[r2SCAN+rVV10] one Cu ad-atom on Cu(100), θ_Cl = 1/4 (remark: the added element's arrangement is assumed): shortest distance to an Cl atom at the most stable adsorption site = 2.17 Å, height above the topmost atom of the clean surface at the most stable adsorption site = 0.18 Å, Bader charge at the most stable site = 0.50 e, unsigned Hirshfeld spin moment of the adatom in its ground-state adsorption site = 0.00 Bohr magnetons
[DFT-PBEsol] a single Ru adatom on Rh(111) with a quarter monolayer of Cl (remark: functionals disagree on its spin; the added element's arrangement is assumed): distance to the closest Cl atom at the transition state for the easiest surface hop = 2.22 Å, adatom height at the transition state of the easiest hop, relative to the clean surface's outermost atom = -0.02 Å, Bader charge at the transition state of the lowest-barrier hop = 0.40 e, absolute Hirshfeld spin moment of the adatom at the saddle point of the easiest hop = 0.55 Bohr magnetons
[DFT-PBEsol] one Ir ad-atom on Ir(111), θ_Cl = 1/4 (remark: a lower site may have been missed; the adatom is metastable, as it's lower once it enters or rearranges the surface; the added element's arrangement is assumed): shortest distance to an Cl atom at the most stable adsorption site = 2.24 Å, height above the topmost atom of the clean surface at the most stable adsorption site = 0.10 Å, Bader charge at the most stable site = 0.32 e, unsigned Hirshfeld spin moment of the adatom in its ground-state adsorption site = 0.00 Bohr magnetons